Within r2SCAN+D3(BJ), a two-dimensional crystal of tantalum disulfide (2L, θ = 180°, S atop S) is found to have a mean density of states in a window of roughly ±0.2 eV centred on E_F of 0.512 states/eV per atom and an interlayer binding energy of the bilayer of 0.298 J/m^2.